Calculated properties

We ran r2SCAN with spin–orbit coupling on BaBi2Ta2O9 (I4/mmm) and found that its r2SCAN gap with SOC is 2.16 eV.
We ran DFT (r2SCAN) on La2AlSn2 (Immm, #71) and found that its ρλ product along the least favorable axis is 47.6 ×10⁻¹⁶ Ω m² and its degree of spin polarization of the current is -10 %.
We ran DFT (r2SCAN) on Sc6Sn2As (P-62m, #189) and found that its real part of the dielectric function at 633 nm is 2.7 and its imaginary part of the dielectric function at 633 nm is 16.
When Pd3AgHg2 (Cmmm, #65) is calculated with DFT (r2SCAN), the Pd 4d electron count per atom (filled states) is 9.6, the occupied Pd 4d band centre relative to E_F is -2.32 eV, the Ag 4d electron count per atom (filled states) is 9.9, the occupied Ag 4d band centre relative to E_F is -4.37 eV, the Hg 5d electron count per atom (filled states) is 9.9 and the occupied Hg 5d band centre relative to E_F is -7.55 eV.
When CsAuSeS2 (C2/c) is calculated with r2SCAN+rVV10, the ⟨V_Bader⟩(Cs) is 36.1 Å^3, the ⟨V_Bader⟩(Au) is 28.6 Å^3, the ⟨V_Bader⟩(Se) is 28.0 Å^3 and the ⟨V_Bader⟩(S) is 26.2 Å^3.
When BaCu4P2 (R-3m, #166) is calculated with DFT (r2SCAN), the C11 is 162 GPa, the C12 is 74.0 GPa, the C13 is 54.9 GPa, the C33 is 155 GPa, the C44 is 29.6 GPa and the C14 is 30.2 GPa.
When Rb2ZrTiS5 (Cmc21) is calculated with r2SCAN+rVV10, the distance between the nearest titanium and sulfur atoms is 2.14 Å, the distance between the nearest zirconium and sulfur atoms is 2.32 Å and the distance between the nearest rubidium and sulfur atoms is 3.23 Å.
We ran r2SCAN+rVV10 on K5Cl4F (I4/mmm, #139) and found that its in-plane (ab) hole effective mass is 2.3 mₑ.
When Ni2PtAu (Pmmm, #47) is calculated with DFT (r2SCAN), the ⟨V_Bader⟩(Ni) is 10.4 Å^3, the ⟨V_Bader⟩(Pt) is 16.6 Å^3 and the ⟨V_Bader⟩(Au) is 17.3 Å^3.
We ran DFT (r2SCAN) on DyAl3 (Pm-3m) and found that its V/N is 18.9 Å³ per atom.
When MnFe (Pmma, #51) is calculated with DFT (r2SCAN), the CIE L* is 79, the a* is 1, the color parameter b* is 1 and the CIE 1976 a,b chroma is 2.
We ran DFT (r2SCAN) on KH2AsO4 (I-42d) and found that its distance between the nearest hydrogen and oxygen atoms is 1.20 Å, its distance between the nearest arsenic and oxygen atoms is 1.69 Å and its distance between the nearest potassium and oxygen atoms is 2.80 Å.
We ran DFT (r2SCAN) on LaAg2InF8 (P2/m) and found that its C46 is -0.6 GPa.
We ran DFT (r2SCAN) on Ti6ZnAl3 (P21/m, #11) and found that its distance between the nearest titanium and aluminum atoms is 2.77 Å, its distance between the nearest titanium and zinc atoms is 2.77 Å, its nearest-neighbour spacing d(Ti–Ti) is 2.78 Å and its nearest-neighbour spacing d(Al–Al) is 2.81 Å.
When Ca2MgIr2In3 (Cm, #8) is calculated with DFT (r2SCAN), the ⟨V_Bader⟩(Ca) is 14.4 Å^3, the ⟨V_Bader⟩(Mg) is 8.3 Å^3, the ⟨V_Bader⟩(Ir) is 32.1 Å^3 and the ⟨V_Bader⟩(In) is 25.7 Å^3.
We ran DFT (r2SCAN) on CsRbZrO3 (C2/c) and found that its unsigned quadrupole coupling constant (QCC) of Rb is 17.4 MHz, its highest ν_NQR(Rb) is 9.68 MHz, its electric field gradient V_zz at Zr is -5.42 ×10²¹ V/m², its η_Q(Zr) is 0.18, its unsigned quadrupole coupling constant (QCC) of Zr is 23.1 MHz and its highest ν_NQR(Zr) is 6.88 MHz.
When V3FeCo4 (Amm2) is calculated with DFT (r2SCAN), the V/N is 11.7 Å³ per atom.
We ran DFT (r2SCAN) on Dy2(CO3)3 (I213, #199) and found that its ⟨V_Bader⟩(Dy) is 13.4 Å^3, its ⟨V_Bader⟩(C) is 3.3 Å^3 and its ⟨V_Bader⟩(O) is 15.0 Å^3.
When SrRhRuO6 (P312, #149) is calculated with DFT (r2SCAN), the modulus of elasticity in shear is 40.1 GPa, the E is 106 GPa, the Poisson's ratio ν is 0.33, the ρ_calc is 5.22 g cm⁻³, the K is 87.4 GPa and the A^U is 1.2.
We ran DFT (r2SCAN) on Li2B2S5 (Cmcm, #63) and found that its unsigned quadrupole coupling constant (QCC) of B is 2.30 MHz and its highest ν_NQR(B) is 1.16 MHz.
We ran DFT (r2SCAN) on Ni3Ge (P63/mmc, #194) and found that its CIE L* is 81, its a* is -3, its color parameter b* is 7 and its CIE 1976 a,b chroma is 7.
We ran DFT (r2SCAN) on Sc4GaC2Sb (P-6m2, #187) and found that its Fermi-level density of states g(E_F) in the presence of SOC is 0.22 per eV per atom.
When C8H18Cl6N10P6 (P-1, #2) is calculated with r2SCAN+rVV10, the distance to the convex hull is 158 meV/atom, the E_coh is 4.13 eV per atom and the ρ_calc is 1.97 g cm⁻³.
We ran DFT (r2SCAN) on Rh4AuAl5 (P4/mmm, #123) and found that its bulk elastic modulus is 195 GPa.